Relaxed structures from a DFT study of one Re atom on free-standing monolayer 1H-MoTe2 with two Te vacancies, one in each face and as close as they can be

They can include metastable forms and reference structures, such as a clean host or a free molecule. Learned potentials proposed many of the starting structures, and made any amorphous part.

A slab (Mo21ReTe40, net moment 3 μB), relaxed in r2SCAN+rVV10:
62
Lattice="15.928 3.0653 0 -10.6187 12.2614 0 0 0 18" pbc="T T F"
Te 12.261 2.999 7.094
Te -6.963 12.176 7.094
Te 5.287 3.06 7.222
Te 8.796 3.066 7.216
Te 0.017 6.15 7.231
Te 10.6 6.148 7.233
Te 7.045 6.175 7.235
Te -3.502 12.237 7.227
Te -1.722 2.926 7.311
Te 1.718 2.927 7.307
Te -3.516 6.093 7.268
Te 3.523 6.128 7.268
Te -5.291 9.172 7.271
Te -1.751 9.172 7.267
Te 1.804 9.245 7.277
Te 5.301 9.295 7.286
Te 8.83 9.261 7.262
Te 0.005 12.247 7.257
Te 3.607 12.477 7.337
Te 7.016 12.461 7.333
Mo 1.945 0.762 8.996
Mo 13.983 3.832 8.997
Mo 3.532 4.041 9.03
Mo 7.048 4.106 9.017
Mo 10.583 4.075 8.994
Mo 12.388 7.096 9.034
Mo 5.29 7.195 9.046
Mo 8.821 7.182 9.028
Mo -3.52 10.214 9.048
Mo -5.291 13.259 9
Mo -1.777 13.289 9.03
Mo 0.003 4.181 9.069
Mo -5.284 7.128 9.062
Mo -1.745 7.123 9.065
Mo 1.764 7.17 9.063
Mo 0.007 10.216 9.063
Mo -7.022 10.286 9.065
Mo 3.536 10.337 9.072
Mo 7.09 10.325 9.065
Mo 1.709 13.366 9.061
Mo 5.319 13.58 9.23
Re 0.003 0.449 10.31
Te -1.729 2.893 10.792
Te 1.728 2.897 10.789
Te 5.309 3.049 10.809
Te 8.812 3.085 10.81
Te -3.514 6.066 10.845
Te 3.535 6.106 10.826
Te 10.585 6.123 10.803
Te 7.056 6.154 10.823
Te -5.276 9.179 10.848
Te 8.835 9.222 10.842
Te 5.307 9.271 10.833
Te -3.528 12.266 10.829
Te -0.026 12.267 10.847
Te 12.29 3.074 10.889
Te 0.019 6.156 10.906
Te -1.763 9.181 10.852
Te 1.796 9.234 10.854
Te -6.996 12.255 10.895
Te 3.541 12.408 10.892
Te 7.08 12.387 10.891

A slab (Mo21ReTe40, net moment 3 μB), relaxed in r2SCAN+rVV10:
62
Lattice="15.928 3.0653 0 -10.6187 12.2614 0 0 0 18" pbc="T T F"
Te 1.779 3.189 7.095
Te 3.408 12.188 7.094
Te 5.334 3.053 7.232
Te 7.136 6.119 7.234
Te 3.568 6.157 7.216
Te -5.298 9.151 7.231
Te 1.732 9.157 7.226
Te 5.317 9.2 7.222
Te -1.613 2.872 7.344
Te 8.914 3.03 7.262
Te 12.587 3 7.326
Te -3.511 6.055 7.277
Te -0.013 6.116 7.255
Te 10.71 6.069 7.286
Te -1.798 9.173 7.267
Te 8.857 9.192 7.267
Te -3.583 12.24 7.267
Te -0.028 12.24 7.273
Te -7.226 12.27 7.314
Te 6.989 12.354 7.305
Mo 5.261 1.032 9.034
Mo 1.631 1.282 8.998
Mo 3.549 4.104 8.993
Mo 7.118 4.077 9.028
Mo 1.779 7.137 9.029
Mo 8.896 7.127 9.045
Mo 5.343 7.151 9.016
Mo -0.01 10.183 9.048
Mo 3.509 10.197 9
Mo 7.046 10.228 9.029
Mo 5.002 13.239 8.996
Mo -3.434 4.01 9.072
Mo 10.706 4.004 9.064
Mo 0.108 4.084 9.061
Mo -5.288 7.128 9.062
Mo -1.773 7.127 9.063
Mo -6.998 10.147 9.068
Mo -3.576 10.191 9.065
Mo 1.802 13.187 9.066
Mo -1.804 13.254 9.062
Mo 14.401 3.893 9.23
Re -10.236 12.012 10.312
Te 8.877 3.045 10.842
Te 5.32 3.078 10.804
Te 0.02 6.133 10.848
Te 3.576 6.134 10.809
Te 7.111 6.12 10.822
Te 10.685 6.075 10.832
Te 1.771 9.165 10.83
Te 5.297 9.186 10.808
Te 8.833 9.192 10.825
Te -0.03 12.222 10.847
Te -7.251 12.293 10.789
Te -3.608 12.252 10.845
Te 6.957 12.36 10.789
Te -1.639 2.965 10.886
Te 12.49 2.983 10.897
Te 1.828 3.128 10.888
Te -3.517 6.068 10.854
Te -5.295 9.146 10.906
Te -1.784 9.178 10.851
Te 3.494 12.175 10.895

A slab (Mo21ReTe40, net moment 3 μB), relaxed in r2SCAN+rVV10:
62
Lattice="15.928 3.0653 0 -10.6187 12.2614 0 0 0 18" pbc="T T F"
Te 1.788 3.196 7.093
Te 3.423 12.186 7.095
Te 5.349 3.061 7.235
Te 7.152 6.125 7.236
Te 3.584 6.164 7.216
Te -5.288 9.162 7.231
Te 1.745 9.162 7.229
Te 5.333 9.204 7.222
Te -1.606 2.9 7.326
Te 8.935 3.037 7.262
Te 12.623 3.01 7.347
Te -3.502 6.069 7.278
Te 0 6.12 7.261
Te 10.724 6.078 7.286
Te -1.785 9.18 7.266
Te 8.868 9.201 7.268
Te -3.566 12.248 7.269
Te -0.016 12.243 7.267
Te -7.204 12.276 7.306
Te 6.996 12.367 7.311
Mo 5.276 1.038 9.033
Mo 1.657 1.288 8.994
Mo 3.561 4.113 8.994
Mo 7.137 4.083 9.029
Mo 1.797 7.141 9.031
Mo 8.912 7.137 9.047
Mo 5.357 7.157 9.018
Mo -0.001 10.191 9.049
Mo 3.528 10.199 9.001
Mo 7.056 10.236 9.03
Mo 5.008 13.257 8.997
Mo -3.419 4.022 9.072
Mo 10.725 4.015 9.065
Mo 0.109 4.079 9.063
Mo -5.279 7.139 9.064
Mo -1.761 7.138 9.064
Mo -6.986 10.158 9.069
Mo -3.562 10.198 9.065
Mo 1.813 13.175 9.064
Mo -1.785 13.261 9.062
Mo 14.446 3.951 9.231
Re -10.21 12.031 10.311
Te 5.335 3.086 10.802
Te 8.898 3.052 10.842
Te 0.033 6.137 10.846
Te 3.591 6.139 10.812
Te 7.128 6.125 10.823
Te 10.701 6.084 10.833
Te 1.783 9.171 10.828
Te 5.312 9.191 10.812
Te 8.844 9.202 10.827
Te -7.23 12.3 10.794
Te -3.591 12.26 10.844
Te 6.964 12.374 10.787
Te -1.635 2.99 10.903
Te 12.525 2.99 10.881
Te 1.84 3.131 10.888
Te -3.507 6.081 10.855
Te -5.284 9.157 10.907
Te -1.771 9.186 10.853
Te -0.017 12.227 10.851
Te 3.508 12.177 10.894

A slab (Mo21ReTe40, net moment 3 μB), relaxed in r2SCAN+rVV10:
62
Lattice="15.928 3.0653 0 -10.6187 12.2614 0 0 0 18" pbc="T T F"
Te 1.717 3.051 7.136
Te -7.12 12.224 7.145
Te -1.728 2.998 7.169
Te 5.27 3.039 7.242
Te 8.855 3.058 7.192
Te 12.471 3.061 7.219
Te -3.534 6.12 7.194
Te -0.008 6.13 7.244
Te 3.523 6.141 7.174
Te 7.068 6.121 7.178
Te 10.633 6.116 7.227
Te -5.318 9.193 7.244
Te -1.767 9.201 7.204
Te 1.776 9.22 7.203
Te 5.297 9.212 7.223
Te 8.838 9.202 7.186
Te -3.536 12.255 7.192
Te 3.585 12.346 7.222
Te 7.032 12.334 7.179
Te 0.013 12.27 7.253
Mo 1.844 1.073 8.988
Mo -0.017 4.046 9.013
Mo 10.63 4.048 9.003
Mo -3.498 4.086 8.992
Mo 3.455 4.117 8.979
Mo 7.089 4.09 8.985
Mo -5.31 7.113 8.998
Mo 5.296 7.126 8.985
Mo -1.8 7.168 9.007
Mo 1.796 7.177 9.001
Mo 8.822 7.158 8.983
Mo -7.129 10.216 9.016
Mo -3.518 10.235 9.008
Mo 0.003 10.2 9.017
Mo 7.089 10.241 8.989
Mo 3.527 10.254 9.01
Mo -5.332 13.199 8.988
Mo -1.798 13.293 9.01
Mo 1.803 13.301 9.04
Mo 14.168 4.126 9.097
Mo 5.343 13.289 9.113
Re 0.074 0.057 10.252
Te 5.272 3.049 10.729
Te 1.737 3.046 10.825
Te 8.837 3.073 10.804
Te -3.544 6.116 10.805
Te -0.001 6.136 10.775
Te 3.535 6.127 10.801
Te 7.069 6.122 10.786
Te 10.618 6.13 10.758
Te -5.313 9.181 10.774
Te -1.774 9.196 10.816
Te 1.78 9.203 10.815
Te 5.312 9.19 10.767
Te 8.835 9.185 10.792
Te -7.127 12.24 10.828
Te -3.555 12.261 10.816
Te -0.011 12.264 10.796
Te -1.766 3.068 10.863
Te 12.412 3.069 10.854
Te 3.555 12.288 10.864
Te 7.08 12.252 10.862

A slab (Mo21ReTe40, net moment 3 μB), relaxed in r2SCAN+rVV10:
62
Lattice="15.928 3.0653 0 -10.6187 12.2614 0 0 0 18" pbc="T T F"
Te 12.218 2.956 7.038
Te -6.859 12.146 6.997
Te 0.018 6.141 7.126
Te 1.759 2.895 7.213
Te 5.324 3.02 7.194
Te 8.8 3.059 7.218
Te -3.518 6.043 7.212
Te 3.543 6.089 7.236
Te 10.586 6.117 7.203
Te 7.053 6.17 7.208
Te -5.293 9.147 7.206
Te -1.762 9.134 7.216
Te 1.821 9.21 7.227
Te 5.308 9.294 7.201
Te 8.792 9.276 7.236
Te -3.463 12.214 7.181
Te -0.018 12.192 7.187
Te 3.551 12.456 7.203
Te -1.735 2.824 7.286
Te 6.892 12.599 7.314
Mo 2.395 0.855 9
Re 0.134 1.59 9
Mo 13.786 3.666 9
Mo 3.555 3.989 9
Mo 7.025 4.104 9
Mo 10.571 4.071 9
Mo 0.025 4.238 9
Mo -5.275 7.124 9
Mo -1.733 7.071 9
Mo 1.751 7.12 9
Mo 12.367 7.062 9
Mo 5.299 7.219 9
Mo 8.824 7.174 9
Mo -3.524 10.194 9
Mo 0.003 10.178 9
Mo -7.007 10.298 9
Mo 3.577 10.333 9
Mo 7.003 10.384 9
Mo -5.199 13.242 9
Mo -1.748 13.243 9
Mo 1.684 13.281 9
Mo 4.944 13.891 9
Te -1.735 2.824 10.714
Te 6.892 12.599 10.686
Te 1.759 2.895 10.787
Te 5.324 3.02 10.806
Te 8.799 3.059 10.782
Te -3.518 6.043 10.788
Te 3.543 6.089 10.764
Te 10.586 6.117 10.797
Te 7.053 6.17 10.792
Te -5.293 9.147 10.794
Te -1.762 9.134 10.785
Te 1.821 9.21 10.773
Te 5.308 9.294 10.8
Te 8.792 9.276 10.765
Te -3.463 12.214 10.819
Te -0.018 12.192 10.813
Te 3.551 12.456 10.797
Te 0.018 6.141 10.874
Te 12.218 2.956 10.962
Te -6.859 12.146 11.003

A slab (Mo21ReTe40, net moment 3 μB), relaxed in r2SCAN+rVV10:
62
Lattice="15.928 3.0653 0 -10.6187 12.2614 0 0 0 18" pbc="T T F"
Te 1.849 3.334 6.883
Te -0.009 6.231 7.048
Te -1.637 2.832 7.124
Te 12.392 3.028 7.112
Te 3.508 12.35 7.1
Te 5.359 3.048 7.151
Te 8.858 3.083 7.201
Te -3.536 6.106 7.181
Te 10.639 6.123 7.16
Te 3.599 6.202 7.165
Te 7.098 6.178 7.198
Te -1.818 9.217 7.202
Te 1.781 9.24 7.165
Te -5.372 9.257 7.228
Te 5.338 9.297 7.185
Te 8.813 9.285 7.238
Te -3.614 12.274 7.245
Te -0.035 12.265 7.155
Te 6.997 12.476 7.364
Te -7.477 12.429 7.728
Re 0.558 1.334 8.215
Mo 0.055 4.205 8.811
Mo 14.195 3.741 8.941
Mo 3.653 4.096 8.917
Mo -1.735 7.124 8.949
Mo 12.446 7.07 8.923
Mo 1.746 7.159 8.925
Mo 7.069 4.114 8.983
Mo 10.672 4.086 8.969
Mo -5.287 7.187 8.999
Mo 5.329 7.246 8.978
Mo 8.889 7.178 8.977
Mo -3.581 10.214 9.031
Mo -0.004 10.237 8.957
Mo 3.553 10.292 8.96
Mo 7.019 10.321 9.033
Mo -1.759 13.281 8.982
Mo 1.743 13.29 8.957
Mo 5.032 13.55 8.989
Mo 5.335 1.138 9.081
Mo -6.973 10.212 9.186
Mo -9.261 12.133 9.946
Te 1.742 2.721 10.274
Te -1.641 2.894 10.597
Te -3.488 6.048 10.726
Te 0.028 6.085 10.744
Te 3.533 6.138 10.714
Te 10.683 6.133 10.748
Te 1.777 9.203 10.731
Te 12.422 3.017 10.836
Te 5.322 3.15 10.835
Te 8.874 3.09 10.754
Te 7.101 6.184 10.762
Te -1.747 9.168 10.755
Te 8.841 9.242 10.772
Te 5.277 9.262 10.801
Te -3.481 12.283 10.813
Te -0.004 12.252 10.77
Te 3.495 12.329 10.796
Te 6.921 12.479 10.829
Te -5.224 9.117 10.909
Te -6.791 12.197 11.117

A slab (Mo21ReTe40, net moment 5 μB), relaxed in r2SCAN+rVV10:
62
Lattice="15.928 3.0653 0 -10.6187 12.2614 0 0 0 18" pbc="T T F"
Te 12.044 2.991 6.852
Te -0.105 12.203 7.086
Te 8.716 3.083 7.184
Te 10.612 6.2 7.22
Te -5.283 9.177 7.225
Te 1.797 9.231 7.234
Te 5.318 9.237 7.226
Te -7.113 12.212 7.165
Te -3.586 12.26 7.221
Te 7.13 12.325 7.165
Te 3.669 12.481 7.184
Te 5.222 3.065 7.265
Te -3.498 6.093 7.274
Te -0.003 6.087 7.277
Te 3.493 6.086 7.3
Te 7.031 6.148 7.252
Te -1.76 9.157 7.255
Te 8.832 9.227 7.253
Te 1.654 2.912 7.432
Te -1.71 2.729 7.672
Mo 14.415 2.874 8.219
Mo 1.6 13.3 8.833
Mo 10.532 4.129 8.915
Mo 7.021 4.091 9.046
Mo -5.294 7.157 9.04
Mo 5.281 7.192 9.045
Mo 8.821 7.166 9.033
Mo -7.047 10.214 9.026
Mo -3.535 10.22 9.02
Mo 0.008 10.272 9
Mo 3.585 10.32 8.981
Mo 7.066 10.301 9.03
Mo -5.358 13.272 9.031
Mo -1.77 13.286 8.971
Mo 5.623 13.551 8.976
Mo 1.751 0.692 9.078
Mo 3.492 4.025 9.099
Mo -1.748 7.13 9.085
Mo 1.739 7.185 9.06
Mo 12.338 7.175 9.128
Mo -0.053 4.208 9.216
Re -0.534 1.355 9.756
Te 12.679 3.202 10.387
Te 3.624 12.524 10.587
Te 8.869 3.064 10.781
Te 3.51 6.132 10.843
Te 10.564 6.099 10.831
Te 7.039 6.154 10.834
Te -5.281 9.201 10.829
Te -1.743 9.241 10.816
Te 8.822 9.229 10.816
Te 1.819 9.309 10.789
Te 5.286 9.285 10.809
Te -3.529 12.281 10.795
Te 0.027 12.331 10.788
Te 1.666 2.854 10.887
Te 5.283 3.035 10.861
Te -3.567 6.184 10.887
Te -7.071 12.204 10.891
Te 7.101 12.361 10.885
Te 0.031 6.252 10.958
Te -1.824 3.308 11.148

A slab (Mo21ReTe40, net moment 3 μB), relaxed in r2SCAN+rVV10:
62
Lattice="15.928 3.0653 0 -10.6187 12.2614 0 0 0 18" pbc="T T F"
Te 12.431 3.036 7.134
Te -1.716 3.04 7.166
Te 1.73 2.98 7.198
Te 5.301 3.055 7.214
Te 8.848 3.054 7.171
Te -3.533 6.135 7.192
Te 0.007 6.123 7.24
Te 3.538 6.119 7.188
Te 7.09 6.135 7.175
Te 10.658 6.117 7.232
Te -5.321 9.207 7.245
Te -1.777 9.195 7.202
Te 1.77 9.202 7.19
Te 5.312 9.228 7.228
Te 8.857 9.208 7.185
Te -7.186 12.269 7.217
Te -3.57 12.26 7.2
Te -0.003 12.258 7.238
Te 3.556 12.325 7.151
Te 7.06 12.33 7.198
Mo 10.633 4.015 8.974
Mo -3.467 4.105 8.991
Mo 0.028 4.053 9.021
Mo 3.523 4.081 8.993
Mo 7.104 4.095 8.98
Mo 14.082 4.104 9.007
Mo -5.304 7.129 9.005
Mo 5.316 7.135 8.98
Mo -1.791 7.16 9.007
Mo 1.797 7.172 8.999
Mo 8.842 7.165 8.982
Mo -7.104 10.249 9.031
Mo -3.528 10.23 9.011
Mo -0.001 10.186 9.003
Mo 3.504 10.263 8.985
Mo 7.12 10.258 8.994
Mo -5.339 13.269 9.005
Mo -1.808 13.298 8.995
Mo 1.801 13.297 9.006
Mo 1.734 1.023 9.131
Mo 5.274 13.246 9.057
Re 15.838 3.055 10.26
Te 10.644 6.112 10.734
Te 5.309 9.212 10.745
Te -1.731 3.035 10.828
Te 5.317 3.075 10.771
Te 8.852 3.069 10.793
Te 12.405 3.051 10.829
Te -3.534 6.12 10.812
Te 0.014 6.139 10.782
Te 3.557 6.129 10.789
Te 7.089 6.134 10.782
Te -5.306 9.191 10.792
Te -1.77 9.195 10.811
Te 1.781 9.204 10.803
Te 8.85 9.189 10.8
Te -3.556 12.272 10.806
Te -0.011 12.262 10.77
Te 3.532 12.276 10.848
Te 7.068 12.291 10.838
Te 1.778 3.066 10.862
Te -7.102 12.268 10.866
